Computed values

(101) surface of α-cristobalite SiO2 bearing 2.4 trimethylsiloxy and 2.4 OH groups per square nanometer, surface O atom (bonded to 2 Si, and to S of the adsorbate; 2.7 Å below the adsorbate-free surface's top heavy atom) beside adsorbed atomic S, surface coverage 0.61 nm⁻² by PBEsol ΔSCF on r2SCAN+rVV10 geometries (remark: its lab check passed, but had no case like this; one of several forms of this termination; at best metastable, as a reacted form is lower) => E_B(O 1s) (adsorbate-free surface E_vac = 0, calibrated to one experimental line) 538.82 eV, O 1s core-level shift with respect to the substrate line 1.60 eV
F-terminated m-HfO2(-111) (18.3 F nm⁻²), O atom (bonded to H and C; donating an H bond to F) of intact adsorbed CF3COOH, surface coverage 0.76 nm⁻² by PBEsol ΔSCF on r2SCAN+rVV10 geometries (remark: its lab check passed, but had no case like this; the surface is metastable, as it has a lower form; a bond of the surface opens) => E_B(O 1s) (adsorbate-free surface E_vac = 0, calibrated to one experimental line) 540.90 eV, O 1s core-level shift with respect to the substrate line 3.07 eV
clean (10-10) surface of wurtzite ZnO, surface O atom (bonded to H and 3 Zn; level with the adsorbate-free surface's top heavy atom) beside reacted hexafluoroacetylacetone (enol) (split into C5HF6O2 (on Zn) and H (on O)), surface coverage 0.75 nm⁻² by HSE06 ΔSCF on r2SCAN+rVV10 geometries (remark: its lab check passed, but had no case like this; other products may be lower) => E_B(O 1s) (adsorbate-free surface E_vac = 0, calibrated to one experimental line) 537.69 eV, O 1s core-level shift with respect to the substrate line 2.31 eV